Computed values

Calculations on the (103) surface of BaMg2Bi2 (I4/mmm) (ending in Mg over Bi, from the bulk band edges) with hybrid DFT (HSE06) yield an electron affinity χ of 3.0 eV.
With DFT (r2SCAN), we obtain for FeB-type CuLa (001) (terminated by CuLa over CuLa) a Δz of surface La (positive away from the slab center) of -0.14 Å and a Δz of surface Cu (positive away from the slab center) of -0.28 Å.